Simulation summary

fluorinated alpha-Al2O3(0001), 10.2 F/nm², reaction Al* + N2H4(g) → Al(N2H4)* at a top Al atom (originally bonded to 3 F and 3 O), 1.37 nm² supercell with the surface rebuilt
functional: rev-vdW-DF2//r²SCAN+rVV10
remark: not checked against measurements; the surface has many rebuilt forms, and lower ones may exist
reaction energy of the ligand's uptake: -2.48 eV

HfF4(100) with one added HfF4 unit, reaction Hf* + F* + Ga(NMe2)3(g) → Hf(NMe2)* + GaF(NMe2)2(g) at the added Hf atom (originally bonded to 6 F), 1.52 nm² cell
functional: RPBE//r²SCAN+rVV10
remark: not checked against measurements
reaction energy of the ligand's uptake: 0.20 eV

sixfold-coordinated site on the α-AlF3 (01-12) surface, reaction Al* + F* + Hacac(g) → Al(acac)* + HF(g) at a top Al atom (originally bonded to 6 F), surface area of 1.92 nm² per cell
functional: RPBE//r²SCAN+rVV10
remark: not checked against measurements
reaction energy of the ligand's uptake: -0.24 eV

HfO2(-111) (monoclinic, fluorinated surface, 18.3 F/nm²), reaction Hf(PEt3)* + PEt3(g) → Hf(PEt3)2* at a top Hf atom (originally bonded to 6 F; already out on the surface, 6.3 Å from its lattice site), 1.31 nm² supercell with the surface rebuilt
functional: RPBE//r²SCAN+rVV10
remark: not checked against measurements; crowded by its periodic images; the surface has many rebuilt forms, and lower ones may exist; the surface is metastable, as it has a lower form
reaction energy of the ligand's uptake: -0.10 eV